Computed values

Q: What does HSE06 give for BaSn4O9 (P321)?
A: The magnetic moment per atom is 0.0 μB/atom.

Task: estimate the HSE06 with spin-orbit coupling where it matters, at 300 K result for AgAl₃As₂Te₂ (P-4m2, No. 115).
Answer: valence-band DOS effective mass m_d* from HSE06 1.14 m_0

Task: estimate the r2SCAN result for HfZr₄C₅ (I4/m, No. 87).
Answer: density 7.73 g/cm^3, decomposition energy (negative if stable) 2 meV per atom, E_coh per atom 7.74 eV per atom and Fermi-level density of states 0.13 per eV per atom

Task: estimate the r2SCAN result for Na2PbO3 (C2/c) (temperature: 300).
Answer: maximum directional lattice thermal conductivity at 300 K from the Boltzmann transport equation with r2SCAN 4.16 W/(m K), r2SCAN-BTE orientationally averaged lattice thermal conductivity at 300 K in the isotopically pure limit 3.40 W/(m K), proportion of heat-carrying phonon scattering due to four-phonon interactions in an r2SCAN BTE calculation at 300 K 16.7 %, mean free path above which phonons carry half of the heat at 300 K (Boltzmann transport, r²SCAN) 33.7 nm, a-axis lattice thermal conductivity at 300 K (r2SCAN, phonon BTE) 2.79 W/(m K) and BTE-calculated b-direction phonon thermal conductivity κ_ph at 300 K in r2SCAN 3.23 W/(m K)

Q: What does r2SCAN give for B19 WIr?
A: The theoretical electronic band gap is 0.0 eV.

Task: estimate the r2SCAN result for Nb₅Si₃B (P6₃/mcm, No. 193).
Answer: magnetic moment per atom 0.0 μB/atom

Task: estimate the Boltzmann equation in r²SCAN+U result for V₃Si₂O₈ (Pc, No. 7) (remark: without scattering by spins).
Answer: lattice thermal conductivity anisotropy κ_max/κ_min at 300 K (r2SCAN+U, BTE) 1.04, lowest directional κ_L at 300 K (r2SCAN+U, phonon BTE) 14.40 W/(m K) and r2SCAN+U BTE lattice thermal conductivity κ_lat at 300 K, averaged over x, y and z 14.64 W/(m K)

Q: What does HSE06 give for CaLaCoNbO₆ (Pc, No. 7)?
A: The cell volume per atom is 12 Å3/atom.

Q: What does r²SCAN+rVV10 give for the (10-11) Ta₈Ru surface (R-3, No. 148)?
A: The surface formation energy is 3.2 J m⁻².

Task: estimate the r²SCAN+rVV10 result for the (100) surface of In3GaAs4 (P-43m).
Answer: vacuum work function 4.4 eV

Q: What does Boltzmann equation in r²SCAN give for scheelite-type HfGeO₄?
A: The wave-like tunneling fraction of the lattice thermal conductivity at 300 K from the Boltzmann transport equation with r2SCAN is 2.99 %, the ratio of κ_L in the most conductive direction to that in the least conductive at 300 K (Boltzmann transport, r²SCAN) is 1.42, the minimum principal component of κ_ph(300 K) from the BTE at the r²SCAN level is 9.72 W/(m K), the r2SCAN BTE mode-averaged phonon linewidth normalized by frequency at 300 K is 1.08 %, the average lattice thermal conductivity at 300 K from the Boltzmann transport equation with r2SCAN is 12.45 W/(m K) and the r2SCAN orientationally averaged lattice thermal conductivity κ_lat for 20 nm grains at 300 K is 4.73 W/(m K).

Task: estimate the r2SCAN result for LaYO₂(O₂) (Cm, No. 8).
Answer: maximum directional lattice thermal conductivity at 300 K from the Boltzmann transport equation with r2SCAN 9.36 W/(m K) and lattice thermal conductivity enhancement on isotopic purification at 300 K (r2SCAN) 0.03 %